{"compound": "orthorhombic MgZnSi₂P₄", "space_group": "P222₁, orthorhombic", "method": "DFT (r2SCAN)", "heat of formation [eV atom⁻¹]": -0.4}
{"compound": "trigonal lithium lutetium telluride LiLuTe₂", "space_group": "P3̄m1, trigonal", "method": "DFT (r2SCAN)", "heat of formation [eV atom⁻¹]": -1.4}
{"compound": "tetragonal cesium indium iodide CsInI₂", "space_group": "P4/mmm, tetragonal", "method": "r²SCAN+rVV10", "heat of formation [eV atom⁻¹]": -1.1}
{"compound": "rhombohedral MnSb₂Te₄ (manganese antimony telluride)", "space_group": "R3̄m, rhombohedral", "method": "DFT-PBE", "heat of formation [eV atom⁻¹]": -0.1}